Calculated properties

Within r²SCAN, MnO (manganese(II) oxide) (Cm) (under 4 GPa) is found to have a magnetization M of 0.00 μB per atom.

Within LDA (VWN), MnSe (manganese selenide) (P-3m1) (remark: not the ground state) is found to have a magnetization M of 1.12 μB per atom.

Within vdW-DF2, LaCr2SiGeC (P4mm) is found to have a magnetization M of 0.21 μB per atom.

CoPd2 (C2/m) (spins ferromagnetic) was studied in HSE06, where its magnetization M equals 0.94 μB per atom.

CrGa (I-4m2) was studied in TASK, where its magnetization M equals 0.00 μB per atom.

Within PBEsol+SOC, CaNiO2 (P4/mmm) is found to have a magnetization M of 0.00 μB per atom.

Within GGA-PBEsol, Rb2VBr5 (I4mm) (-1.6% uniaxial strain along [001]) is found to have a magnetization M of 0.25 μB per atom.

Within WC, Fe3Ni (Cmmm) is found to have a magnetization M of 1.97 μB per atom.

Within HSE06, MnFe2CoNi (Fmm2) (uniaxially strained by +2% along [010]) is found to have a magnetization M of 2.37 μB per atom.

Within vdW-DF2, NiCo6Ge (P-6m2) (+0.75% biaxial strain in the (0001) plane) is found to have a magnetization M of 1.17 μB per atom.

Within vdW-DF2, Pd6NiAg (P4/mmm) (uniaxially strained by +1% along [001]) (remark: doubtful) is found to have a magnetization M of 0.16 μB per atom.

Within optPBE-vdW, Pd5RhCo10 (C222) (remark: doubtful) is found to have a magnetization M of 1.24 μB per atom.